Simulation summary

Al2Ni (space group I4/mmm, No. 139)
functional: r²SCAN
resistivity at 300 K of a square wire 8 nm wide in r2SCAN, with any correction for spin-orbit coupling: 15.3 μΩ cm
Drude lifetime of the electrons at 300 K in r2SCAN, with any correction for spin-orbit coupling: 15.7 fs
phonon-limited resistivity at 77 K by Ziman's formula in r2SCAN, with any correction for spin-orbit coupling: 0.74 μΩ cm
plasma energy in r2SCAN, with any correction for spin-orbit coupling: 6.50 eV
rise of the phonon-limited resistivity with temperature at 300 K in r2SCAN, with any correction for spin-orbit coupling: 0.394 % per K
ratio of the highest to the lowest resistivity by direction in r2SCAN, with any correction for spin-orbit coupling: 1.50

Mo3Si2V3 (space group R32, No. 155)
functional: r²SCAN
resistivity at 300 K of a square wire 8 nm wide in r2SCAN, with any correction for spin-orbit coupling: 53.7 μΩ cm
Drude lifetime of the electrons at 300 K: 12.8 fs
phonon-limited resistivity at 77 K by Ziman's formula in r2SCAN, with any correction for spin-orbit coupling: 3.03 μΩ cm
plasma energy in r2SCAN: 3.10 eV
rise of the phonon-limited resistivity with temperature at 300 K in r2SCAN, with any correction for spin-orbit coupling: 0.406 % per K
ratio of the highest to the lowest resistivity by direction in r2SCAN, with any correction for spin-orbit coupling: 1.08

Sc6As3Se2 (space group C2/m), spin-orbit: if heavy
functional: r²SCAN
resistivity at 300 K of a square wire 8 nm wide in r2SCAN, with any correction for spin-orbit coupling: 51.7 μΩ cm
product of density and phonon-limited resistivity at 300 K: 158.7 μΩ cm g/cm³

V2B3 (space group Cmcm)
functional: r²SCAN
resistivity at 300 K of a square wire 8 nm wide in r2SCAN, with any correction for spin-orbit coupling: 20.4 μΩ cm
Drude lifetime of the electrons at 300 K in r2SCAN, with any correction for spin-orbit coupling: 17.8 fs
phonon-limited resistivity at 77 K by Ziman's formula in r2SCAN, with any correction for spin-orbit coupling: 0.48 μΩ cm
plasma energy in r2SCAN, with any correction for spin-orbit coupling: 4.60 eV
rise of the phonon-limited resistivity with temperature at 300 K in r2SCAN, with any correction for spin-orbit coupling: 0.489 % per K
ratio of the highest to the lowest resistivity by direction in r2SCAN, with any correction for spin-orbit coupling: 1.57

In2PdSr (space group Cmcm, No. 63)
functional: r²SCAN
resistivity at 300 K of a square wire 8 nm wide in r2SCAN, with any correction for spin-orbit coupling: 31.7 μΩ cm
Drude lifetime of the electrons at 300 K: 11.9 fs
phonon-limited resistivity at 77 K by Ziman's formula in r2SCAN, with any correction for spin-orbit coupling: 4.50 μΩ cm
plasma energy in r2SCAN: 4.38 eV
rise of the phonon-limited resistivity with temperature at 300 K in r2SCAN, with any correction for spin-orbit coupling: 0.344 % per K
ratio of the highest to the lowest resistivity by direction in r2SCAN, with any correction for spin-orbit coupling: 1.73

BaSiZn (space group P63/mmc, No. 194)
functional: r²SCAN
resistivity at 300 K of a square wire 8 nm wide in r2SCAN, with any correction for spin-orbit coupling: 87.0 μΩ cm
Drude lifetime of the electrons at 300 K in r2SCAN, with any correction for spin-orbit coupling: 18.5 fs
phonon-limited resistivity at 77 K by Ziman's formula in r2SCAN, with any correction for spin-orbit coupling: 9.40 μΩ cm
plasma energy in r2SCAN, with any correction for spin-orbit coupling: 2.10 eV
rise of the phonon-limited resistivity with temperature at 300 K in r2SCAN, with any correction for spin-orbit coupling: 0.365 % per K
ratio of the highest to the lowest resistivity by direction: 2.93

SiZr2 (space group I4/mcm, No. 140)
functional: r²SCAN
resistivity at 300 K of a square wire 8 nm wide in r2SCAN, with any correction for spin-orbit coupling: 20.0 μΩ cm
Drude lifetime of the electrons at 300 K in r2SCAN, with any correction for spin-orbit coupling: 19.1 fs
phonon-limited resistivity at 77 K by Ziman's formula in r2SCAN, with any correction for spin-orbit coupling: 2.44 μΩ cm
plasma energy in r2SCAN, with any correction for spin-orbit coupling: 3.54 eV
rise of the phonon-limited resistivity with temperature at 300 K in r2SCAN, with any correction for spin-orbit coupling: 0.380 % per K
ratio of the highest to the lowest resistivity by direction: 2.61

CaPd2Sc (space group P4/mmm, No. 123)
functional: r²SCAN
resistivity at 300 K of a square wire 8 nm wide in r2SCAN, with any correction for spin-orbit coupling: 14.5 μΩ cm
Drude lifetime of the electrons at 300 K: 17.0 fs
phonon-limited resistivity at 77 K by Ziman's formula in r2SCAN, with any correction for spin-orbit coupling: 1.78 μΩ cm
plasma energy in r2SCAN: 5.62 eV
rise of the phonon-limited resistivity with temperature at 300 K in r2SCAN, with any correction for spin-orbit coupling: 0.350 % per K
ratio of the highest to the lowest resistivity by direction in r2SCAN, with any correction for spin-orbit coupling: 1.04

N3ScTi2 (space group Immm, No. 71)
functional: r²SCAN
resistivity at 300 K of a square wire 8 nm wide in r2SCAN, with any correction for spin-orbit coupling: 25.2 μΩ cm
Drude lifetime of the electrons at 300 K in r2SCAN, with any correction for spin-orbit coupling: 7.0 fs
phonon-limited resistivity at 77 K by Ziman's formula in r2SCAN, with any correction for spin-orbit coupling: 1.26 μΩ cm
plasma energy in r2SCAN, with any correction for spin-orbit coupling: 6.08 eV
rise of the phonon-limited resistivity with temperature at 300 K in r2SCAN, with any correction for spin-orbit coupling: 0.454 % per K
ratio of the highest to the lowest resistivity by direction in r2SCAN, with any correction for spin-orbit coupling: 1.31

CaSrZn (space group P4/nmm, No. 129)
functional: r²SCAN
resistivity at 300 K of a square wire 8 nm wide in r2SCAN, with any correction for spin-orbit coupling: 32.9 μΩ cm
Drude lifetime of the electrons at 300 K in r2SCAN, with any correction for spin-orbit coupling: 12.2 fs
phonon-limited resistivity at 77 K by Ziman's formula in r2SCAN, with any correction for spin-orbit coupling: 5.29 μΩ cm
plasma energy in r2SCAN, with any correction for spin-orbit coupling: 3.96 eV
rise of the phonon-limited resistivity with temperature at 300 K in r2SCAN, with any correction for spin-orbit coupling: 0.345 % per K
ratio of the highest to the lowest resistivity by direction in r2SCAN, with any correction for spin-orbit coupling: 1.06

NNi3 (space group P6322, No. 182)
functional: r²SCAN
resistivity at 300 K of a square wire 8 nm wide in r2SCAN, with any correction for spin-orbit coupling: 24.0 μΩ cm
Drude lifetime of the electrons at 300 K in r2SCAN, with any correction for spin-orbit coupling: 18.6 fs
phonon-limited resistivity at 77 K by Ziman's formula in r2SCAN, with any correction for spin-orbit coupling: 3.72 μΩ cm
plasma energy in r2SCAN, with any correction for spin-orbit coupling: 3.03 eV
rise of the phonon-limited resistivity with temperature at 300 K in r2SCAN, with any correction for spin-orbit coupling: 0.393 % per K
ratio of the highest to the lowest resistivity by direction: 2.51

InPd2Y (space group Fm-3m, No. 225)
functional: r²SCAN
resistivity at 300 K of a square wire 8 nm wide in r2SCAN, with any correction for spin-orbit coupling: 32.6 μΩ cm
Drude lifetime of the electrons at 300 K in r2SCAN, with any correction for spin-orbit coupling: 6.3 fs
phonon-limited resistivity at 77 K by Ziman's formula in r2SCAN, with any correction for spin-orbit coupling: 5.06 μΩ cm
plasma energy in r2SCAN: 5.91 eV
rise of the phonon-limited resistivity with temperature at 300 K in r2SCAN, with any correction for spin-orbit coupling: 0.340 % per K
ratio of the highest to the lowest resistivity by direction in r2SCAN, with any correction for spin-orbit coupling: 1.00

β-AlLi
functional: r²SCAN
resistivity at 300 K of a square wire 8 nm wide in r2SCAN, with any correction for spin-orbit coupling: 103.1 μΩ cm
Drude lifetime of the electrons at 300 K in r2SCAN, with any correction for spin-orbit coupling: 19.3 fs
phonon-limited resistivity at 77 K by Ziman's formula: 4.38 μΩ cm
plasma energy in r2SCAN, with any correction for spin-orbit coupling: 2.54 eV
rise of the phonon-limited resistivity with temperature at 300 K in r2SCAN, with any correction for spin-orbit coupling: 0.394 % per K
ratio of the highest to the lowest resistivity by direction in r2SCAN, with any correction for spin-orbit coupling: 1.00

P2Pd5 (space group C2/c, No. 15)
functional: r²SCAN
resistivity at 300 K of a square wire 8 nm wide in r2SCAN, with any correction for spin-orbit coupling: 100.3 μΩ cm
Drude lifetime of the electrons at 300 K in r2SCAN, with any correction for spin-orbit coupling: 8.4 fs
phonon-limited resistivity at 77 K by Ziman's formula in r2SCAN, with any correction for spin-orbit coupling: 15.67 μΩ cm
plasma energy in r2SCAN, with any correction for spin-orbit coupling: 2.77 eV
rise of the phonon-limited resistivity with temperature at 300 K in r2SCAN, with any correction for spin-orbit coupling: 0.350 % per K
ratio of the highest to the lowest resistivity by direction in r2SCAN, with any correction for spin-orbit coupling: 1.35

N4ScZr4 (space group I4/m, No. 87)
functional: r²SCAN
resistivity at 300 K of a square wire 8 nm wide in r2SCAN, with any correction for spin-orbit coupling: 38.2 μΩ cm
Drude lifetime of the electrons at 300 K in r2SCAN, with any correction for spin-orbit coupling: 8.1 fs
phonon-limited resistivity at 77 K by Ziman's formula: 2.53 μΩ cm
plasma energy in r2SCAN, with any correction for spin-orbit coupling: 4.17 eV
rise of the phonon-limited resistivity with temperature at 300 K in r2SCAN, with any correction for spin-orbit coupling: 0.450 % per K
ratio of the highest to the lowest resistivity by direction in r2SCAN, with any correction for spin-orbit coupling: 1.58

Cu4Ge2Zr3 (space group P-62m, No. 189)
functional: r²SCAN
resistivity at 300 K of a square wire 8 nm wide in r2SCAN, with any correction for spin-orbit coupling: 103.2 μΩ cm
Drude lifetime of the electrons at 300 K in r2SCAN, with any correction for spin-orbit coupling: 14.2 fs
phonon-limited resistivity at 77 K by Ziman's formula in r2SCAN, with any correction for spin-orbit coupling: 11.77 μΩ cm
plasma energy in r2SCAN, with any correction for spin-orbit coupling: 2.11 eV
rise of the phonon-limited resistivity with temperature at 300 K: 0.363 % per K
ratio of the highest to the lowest resistivity by direction in r2SCAN, with any correction for spin-orbit coupling: 1.10

N3YZr2 (space group I4/mmm, No. 139)
functional: r²SCAN
resistivity at 300 K of a square wire 8 nm wide in r2SCAN, with any correction for spin-orbit coupling: 32.1 μΩ cm
Drude lifetime of the electrons at 300 K in r2SCAN, with any correction for spin-orbit coupling: 5.4 fs
phonon-limited resistivity at 77 K by Ziman's formula in r2SCAN, with any correction for spin-orbit coupling: 2.21 μΩ cm
plasma energy in r2SCAN, with any correction for spin-orbit coupling: 6.29 eV
rise of the phonon-limited resistivity with temperature at 300 K in r2SCAN, with any correction for spin-orbit coupling: 0.420 % per K
ratio of the highest to the lowest resistivity by direction: 1.26

V3S (space group I-42m)
functional: r²SCAN
resistivity at 300 K of a square wire 8 nm wide in r2SCAN, with any correction for spin-orbit coupling: 140.1 μΩ cm
Drude lifetime of the electrons at 300 K in r2SCAN, with any correction for spin-orbit coupling: 6.9 fs
phonon-limited resistivity at 77 K by Ziman's formula in r2SCAN, with any correction for spin-orbit coupling: 19.51 μΩ cm
plasma energy in r2SCAN, with any correction for spin-orbit coupling: 1.95 eV
rise of the phonon-limited resistivity with temperature at 300 K: 0.392 % per K
ratio of the highest to the lowest resistivity by direction in r2SCAN, with any correction for spin-orbit coupling: 1.91

Ag7Cs3 (space group Cmmm, No. 65)
functional: r²SCAN
resistivity at 300 K of a square wire 8 nm wide in r2SCAN, with any correction for spin-orbit coupling: 59.7 μΩ cm
Drude lifetime of the electrons at 300 K in r2SCAN, with any correction for spin-orbit coupling: 12.9 fs
phonon-limited resistivity at 77 K by Ziman's formula in r2SCAN, with any correction for spin-orbit coupling: 11.75 μΩ cm
plasma energy in r2SCAN, with any correction for spin-orbit coupling: 2.75 eV
rise of the phonon-limited resistivity with temperature at 300 K in r2SCAN, with any correction for spin-orbit coupling: 0.338 % per K
ratio of the highest to the lowest resistivity by direction: 1.93

Al2C3Ti5 MAX phase
functional: r²SCAN
resistivity at 300 K of a square wire 8 nm wide in r2SCAN, with any correction for spin-orbit coupling: 20.6 μΩ cm
Drude lifetime of the electrons at 300 K in r2SCAN, with any correction for spin-orbit coupling: 26.0 fs
phonon-limited resistivity at 77 K by Ziman's formula in r2SCAN, with any correction for spin-orbit coupling: 0.96 μΩ cm
plasma energy in r2SCAN, with any correction for spin-orbit coupling: 3.45 eV
rise of the phonon-limited resistivity with temperature at 300 K in r2SCAN, with any correction for spin-orbit coupling: 0.452 % per K
ratio of the highest to the lowest resistivity by direction: 6.99

CInTi2 MAX phase
functional: r²SCAN
resistivity at 300 K of a square wire 8 nm wide in r2SCAN, with any correction for spin-orbit coupling: 18.4 μΩ cm
Drude lifetime of the electrons at 300 K in r2SCAN, with any correction for spin-orbit coupling: 31.4 fs
phonon-limited resistivity at 77 K by Ziman's formula in r2SCAN, with any correction for spin-orbit coupling: 1.05 μΩ cm
plasma energy in r2SCAN, with any correction for spin-orbit coupling: 3.62 eV
rise of the phonon-limited resistivity with temperature at 300 K in r2SCAN, with any correction for spin-orbit coupling: 0.430 % per K
ratio of the highest to the lowest resistivity by direction: 4.82

Sc5Se6 (space group C2/m, No. 12)
functional: r²SCAN
resistivity at 300 K of a square wire 8 nm wide in r2SCAN, with any correction for spin-orbit coupling: 51.2 μΩ cm
Drude lifetime of the electrons at 300 K in r2SCAN, with any correction for spin-orbit coupling: 8.8 fs
phonon-limited resistivity at 77 K by Ziman's formula in r2SCAN, with any correction for spin-orbit coupling: 5.12 μΩ cm
plasma energy in r2SCAN, with any correction for spin-orbit coupling: 3.90 eV
rise of the phonon-limited resistivity with temperature at 300 K in r2SCAN, with any correction for spin-orbit coupling: 0.367 % per K
ratio of the highest to the lowest resistivity by direction in r2SCAN, with any correction for spin-orbit coupling: 1.44

AsS4Sc5 (space group Immm, No. 71)
functional: r²SCAN
resistivity at 300 K of a square wire 8 nm wide in r2SCAN, with any correction for spin-orbit coupling: 40.7 μΩ cm
Drude lifetime of the electrons at 300 K in r2SCAN, with any correction for spin-orbit coupling: 5.2 fs
phonon-limited resistivity at 77 K by Ziman's formula in r2SCAN, with any correction for spin-orbit coupling: 4.82 μΩ cm
plasma energy in r2SCAN, with any correction for spin-orbit coupling: 5.43 eV
rise of the phonon-limited resistivity with temperature at 300 K in r2SCAN, with any correction for spin-orbit coupling: 0.365 % per K
ratio of the highest to the lowest resistivity by direction: 1.08

N2ScZr (space group R-3m, No. 166), spin-orbit: if heavy
functional: r²SCAN
resistivity at 300 K of a square wire 8 nm wide in r2SCAN, with any correction for spin-orbit coupling: 26.1 μΩ cm